First-principles data

Compound	Space group	Theory	Result
ScAuF6	R-3	r2SCAN meta-GGA	formation energy -2.50 eV atom⁻¹
V2Fe	Fddd, #70	GGA-PBEsol	crystal density 7.299 g/cm³; mean nearest-neighbor separation 2.380 angstrom; a 4.927 angstrom; b lattice parameter 7.272 angstrom; c-axis lattice parameter 8.012 angstrom; mean distance d_avg of the 12 nearest atoms from the V site 2.627 angstrom